Calculated properties

Q: What does rev-vdW-DF2 give for the surface reaction NH3_ads + O_ads → NH2_ads + OH_ads on Al-terminated Al3Ti(110) (remark: this method missed its lab check; the barrier may be too low, as DFT didn't follow the whole path)?
A: The activation barrier from the separately adsorbed reactants is 1.02 eV.

Q: What does HSE06 on r2SCAN geometries give for a knocked-on oxygen atom in disilicon dinitride oxide (sinoite structure, c < b < a, PKA bonded to 2 Si, 200-atom supercell, 0 K, recoil away from a neighbor about 3° off their bond axis, 29° from the direction to a bonded neighbor, 99° from the c axis, impact parameter 0.5 Å with the N atom 2.7 Å ahead, single trajectory, PKA energy 20.6 eV) (remark: not checked against measurements)?
A: The potential energy over the perfect crystal's (at the trajectory's highest frame) is 17.15 eV.

Q: What does PBE0-D3(BJ)//ωB97X-D3(BJ) give for the gas-phase abstraction Si(OCH3)4 + H → Si(OCH2)(OCH3)3 + H2?
A: The reaction enthalpy at 298 K is -24.9 kJ/mol.

Task: estimate the r2SCAN+rVV10//rev-vdW-DF2 result for surface decomposition of Ru(CH3CH)* to Ru* + CH3CH* over Ru(10-11) (remark: this method puts whole depositions too far uphill).
Answer: reaction energy (each species adsorbed separately) -0.25 eV

Q: What does optB88-vdW//rev-vdW-DF2 give for Mo(NH3)F6* rearrangement to Mo(NH2)(HF)F5* over Mo/N-terminated β-Mo2N(001) (remark: this method puts whole depositions too far uphill)?
A: The reaction energy (each species adsorbed separately) is 0.89 eV.

Task: estimate the r²SCAN result for Cd replacing Al in α-alumina [R-3c] (ground-state structure at each charge state q) (remark: not checked against measurements).
Answer: relaxation volume (charge -1, Fermi level at the valence band top) 12.3 Å³, relaxation volume (charge -1, Fermi level at the conduction band bottom) 4.4 Å³, slope of the formation energy with tensile biaxial strain in the (001) plane (charge -1, Fermi level at the valence band top) -450 meV/% and slope of the formation energy with tensile strain under uniaxial stress along [100] (charge -1, Fermi level at the valence band top) -159 meV/%

Q: What does ωB97M-V/SMD//B3LYP-D4 give for Ge–O bond cleavage in Ge(OH)F2-OGe(OH)3 (a cluster model of GeO2) by HF together with H3O⁺ in aqueous solution (3 additional explicit water molecules, 1 M preassociated etchant, associative pathway) (remark: this method missed its lab check)?
A: The electronic energy of the reactant complex relative to the separated reactants is -50.7 kJ/mol, the electronic energy of the first transition state relative to the separated reactants (Ge-F forms and H transfer) is -50.9 kJ/mol, the electronic energy of the first intermediate relative to the separated reactants (adduct) is -97.9 kJ/mol, the electronic energy of the second transition state relative to the separated reactants (Ge-O forms) is -64.3 kJ/mol, the electronic energy of the second intermediate relative to the separated reactants (adduct) is -98.7 kJ/mol and the electronic energy of the third transition state relative to the separated reactants (H transfer) is -96.3 kJ/mol.

Task: estimate the DD-PBE0 on HSE06 geometries result for H at an interstitial site paired with interstitial O in hafnium oxide [Pca2_1] (charge 0, spin 1/2, about C1 symmetry, nucleus: Hf with 7 O at 2.09 to 2.21 Å, 3.6 Å from the atom with the most spin) (remark: this charge is never the stable one; the electron may be partly the host's own).
Answer: net spin on the atom (in its Voronoi cell) 0.002 electrons

Task: estimate the HISS result for S replacing O in m-zirconia (oxygen site having 3 zirconium neighbours, mean distance 2.09 Å, excess of spin-up over spin-down worth 0 μB at charge +6 and 1 μB at charge +5, charge +6 relaxed to a metastable form) (remark: it has rearranged away from the named sites; one charge is never the lowest (negative U); an unsure charge correction; one vibration describes it poorly; such values missed their lab check).
Answer: Huang Rhys factor (charge +6, from the geometry of charge +5) 89, effective phonon energy (charge +6, along the +6/+5 configuration coordinate) 38 meV, Huang Rhys factor (charge +5, from the geometry of charge +6) 55 and effective phonon energy (charge +5, along the +6/+5 configuration coordinate) 41 meV

Task: estimate the transition-state theory on optB88-vdW//r2SCAN+rVV10 result for the reaction [C11H19O2]* + Hf(NMe2)4 → NMe2* + [C11H19O2]Hf(NMe2)3* (Hf(NMe2)4 = tetrakis(dimethylamido)hafnium) at a full inhibitor layer of 2,2,6,6-tetramethyl-3,5-heptanedione (enol) (bound by Hthd → C11H19O2* + ½ H2; 1.3 per nm²) on bare Cu(111) surface (supercell area 1.48 nm², p_gas = 10 Pa) (remark: not checked against measurements; an unconfirmed saddle; with estimated vibrations).
Answer: log10 of the rate constant of the reaction from the adsorbed state in s⁻¹ (250 °C) 12.5 and log10 of the forward rate per site in s⁻¹, ignoring the reverse reaction (250 °C) 4.1

Q: What does GGA-PBEsol give for B replacing Si paired with the Si vacancy in B31 nickel monosilicide (at the global minimum of its migration energy profile) (remark: a rival form or path lies close; not checked against measurements)?
A: The relaxation volume is -10.0 Å³.

Q: What does PBEsol on r2SCAN+rVV10 geometries give for a short-circuited Pt(111)/wurtzite Al0.67Sc0.33N(0001)/Pt(111) capacitor (8 cation planes thick, ordered alloy with zigzag chains of the rarer cation, fcc Pt strained to fit the film, abrupt single-domain model, with 1/3 N removed for each outermost cation at its top interface, polarized away from the top interface) (remark: the same calculation in HSE06 missed its lab check)?
A: The electron barrier (interface that the polarization points away from) is 1.34 eV, the electron barrier (interface that the polarization points toward) is 1.89 eV, the hole barrier (interface that the polarization points away from) is 1.53 eV and the hole barrier (interface that the polarization points toward) is 0.99 eV.

Task: estimate the r2SCAN+rVV10 result for adsorbed HCl on bare Pd(111) (coverage 0.95 per nm², reacted: split into Cl (on Pd) and H (on Pd), 1 Cl-H bond opened).
Answer: nonlocal dispersion term of the adsorption energy -0.23 eV

Q: What does scalar-relativistic r2SCAN give for an isolated neutral Sn–Re atom pair (lowest-lying electronic state obtained)?
A: The highest occupied orbital energy (1.5 Å apart) is -4.66 eV, the highest occupied orbital energy (1.6 Å apart) is -4.36 eV, the highest occupied orbital energy (1.8 Å apart) is -4.51 eV, the highest occupied orbital energy (2 Å apart) is -4.78 eV, the highest occupied orbital energy (2.2 Å apart) is -5.04 eV and the highest occupied orbital energy (2.4 Å apart) is -4.93 eV.

Q: What does rev-vdW-DF2 give for the sublimation reaction 2 ZrCl4(s) → Zr2Cl8(g) (chain structure, P2/c, Z = 2 (primitive cell)) (remark: this method missed its lab check on differences between like compounds; this functional's sublimation energies depend on the pseudopotentials)?
A: The static sublimation energy (no vibrations) is 166.6 kJ/mol and the sublimation enthalpy at 298 K is 161.9 kJ/mol.

Task: estimate the scalar-relativistic r2SCAN result for an isolated neutral Ca–In atom pair (pair potential normalized to the Coulomb repulsion of the bare nuclei, lowest electronic state obtained) (remark: not checked against measurements).
Answer: screening function (2 Å apart) 0.000535, screening function (2.2 Å apart) 0.000227, screening function (2.4 Å apart) 4.03e-05, screening function (2.6 Å apart) -6.22e-05 and screening function (2.8 Å apart) -0.000108

Q: What does harmonic transition-state theory on rev-vdW-DF2 give for the reaction CHCCH* → CHC* + CH* on Mo(321) (remark: this method missed its lab check on barriers)?
A: The log10 of the forward rate constant in s⁻¹ (200 °C) is 6.3, the log10 of the forward rate constant in s⁻¹ (300 °C) is 7.6, the log10 of the forward rate constant in s⁻¹ (400 °C) is 8.5 and the log10 of the backward rate constant in s⁻¹ (300 °C, per site at unit coverages) is 2.4.

Task: estimate the transition-state theory on rev-vdW-DF2 with r2SCAN+rVV10's prefactor result for a Fe adatom on bare TiN(100) (remark: the same calculation in r2SCAN+rVV10 missed its lab check on barriers).
Answer: rate per path of hopping in the easiest direction (25 °C) 2.5e+06 s⁻¹, rate per path of hopping in the easiest direction (100 °C) 3.9e+07 s⁻¹, rate per path of hopping in the easiest direction (250 °C) 8.9e+08 s⁻¹ and rate per path of hopping in the easiest direction (400 °C) 5.1e+09 s⁻¹

Q: What does ωB97X-D3(BJ) give for gaseous c-C5F8⁺ (doublet, cation of: octafluorocyclopentene)?
A: The lowest Hirshfeld spin population on one C atom is 0.01 and the highest Hirshfeld spin population on one C atom is 0.32.

Task: estimate the GGA-PBEsol result for polar orthorhombic (Pca21) Hf0.5Zr0.5O2 with Sc on 6.25% of the cation sites and compensating vacancies on 1.56% of the O sites ((111) film at +2% biaxial strain, one quasi-random Hf15Zr15Sc2O63 cell, single domain, axis 1 the long one and 3 along the polarization as counted from fluorite) (remark: not checked against measurements).
Answer: elastic constant C11 300 GPa, elastic constant C22 361 GPa, elastic constant C33 365 GPa, elastic constant C23 114 GPa, elastic constant C13 85 GPa and elastic constant C12 111 GPa

Task: estimate the LAK + Boltzmann transport with a constant mean free path result for ZrPdSb [Pnma] (r2SCAN-relaxed structure, b < a < c) (remark: the same calculation in r2SCAN missed its lab check).
Answer: apparent carrier density from the size of the mean Hall coefficient at 295 K 0.733 ×10²² cm⁻³ and Hall mobility at 295 K per nm of mean free path 3.10 cm²/(V s)

Task: estimate the DD-RSH-CAM result for Ta replacing Hf in HZO [P2_1] (alloy with ordered site occupancies) (remark: this method missed its lab check on levels).
Answer: zero phonon line (hole capture at charge 0) 5.29 eV, relaxation energy (hole capture at charge 0) 0.98 eV, mean phonon energy (hole capture at charge 0) 79 meV, lower bound on the Huang Rhys factor (hole capture at charge 0) 12.5, classical barrier to nonradiative capture (hole capture at charge 0) 4.73 eV and emission peak if radiative (hole capture at charge 0) 4.31 eV

Task: estimate the ωB97M-V//ωB97X-D3(BJ) result for gaseous GaH(NEtMe)⁺ (cation of: (ethylmethylamido)hydridogallium).
Answer: ground-state spin multiplicity 1

Task: estimate the PBE0-D3(BJ)//ωB97X-D3(BJ) result for the gas-phase dissociative ionization e⁻ + RhCp(CO)2 → RhCp(CO)⁺ + CO + 2 e⁻ (remark: not checked against measurements).
Answer: thermochemical threshold energy at 0 K 9.21 eV

Task: estimate the scalar-relativistic PBE0 result for an isolated neutral Mo–Sn atom pair (for the lowest-energy unrestricted determinant found) (remark: unlike r2SCAN's).
Answer: net number of unpaired spins (0.4 Å apart) 2

Task: estimate the ωB97X-D3(BJ) result for gaseous W(NtBu)2⁺ (doublet, cation of: bis(tert-butylimido)tungsten).
Answer: zero-point energy 6.959 eV

Task: estimate the RPBE on rescaled r2SCAN geometries result for one H atom captured by the Si monovacancy in palladium silicide [P-62m] (most stable of the nonequivalent Si vacancy sites) (remark: not checked against measurements).
Answer: log10 of the vacancies per host atom needed to trap half of the H (100 °C) -9.2, log10 of the vacancies per host atom needed to trap half of the H (400 °C) -5.3 and log10 of the vacancies per host atom needed to trap half of the H (800 °C) -3.4

Task: estimate the transition-state theory with Eckart tunneling on PBE0-D3(BJ)//ωB97X-D3(BJ) result for the silylation channel of the gas-phase NbBr5 + SiH4 reaction leading to Nb(SiH3)Br4 + HBr (remark: not checked against measurements).
Answer: log10 of the rate constant in cm³ molecule⁻¹ s⁻¹ (100 °C, high-pressure limit) -27.0, log10 of the rate constant in cm³ molecule⁻¹ s⁻¹ (200 °C, high-pressure limit) -24.0, log10 of the rate constant in cm³ molecule⁻¹ s⁻¹ (300 °C, high-pressure limit) -22.1 and log10 of the rate constant in cm³ molecule⁻¹ s⁻¹ (400 °C, high-pressure limit) -20.6

Task: estimate the r²SCAN result for one additional Na atom in an amorphous SiOₓ network with x = 1.5 (total cell charge +1, mean over cells of the lowest-energy site) (remark: this method missed its lab check; the glass is a bond-switching model).
Answer: distance from Na to its nearest atom 2.46 Å

Task: estimate the r²SCAN result for an O atom (bonded to 3 In and 1 Zn; 3.20 Å from the defect) at an O vacancy holding two H (charge 0; as two H on metals; the missing O was bonded to 4 In; nearest metals In at 2.1 Å, In at 2.2 Å, In at 2.7 Å, In at 3.0 Å and In at 3.5 Å) in amorphous In-Zn oxide (In:Zn = 2:1) (remark: such values missed their lab check; a learned potential made the glass; the structure isn't a minimum in HSE06).
Answer: quadrupole coupling C_Q of ¹⁷O -1.36 MHz and field-gradient asymmetry η 0.48

Q: What does PBE0-D3(BJ) give for the gas-phase reaction cyclo[CH2CH2CH2CHCH] → CpH + H2 (remark: the same calculation in ωB97M-V missed its lab check on main-group barriers)?
A: The activation enthalpy at 298 K (one step) is 229.4 kJ/mol and the activation entropy at 298 K and 1 bar (one step) is -12 J/(mol K).

Task: estimate the ωB97M-V without VV10//ωB97X-D3(BJ) result for gaseous BCl2(OH2) (name: aquadichloroboron) (remark: not checked against measurements).
Answer: mean static electronic polarizability 8.68 Å³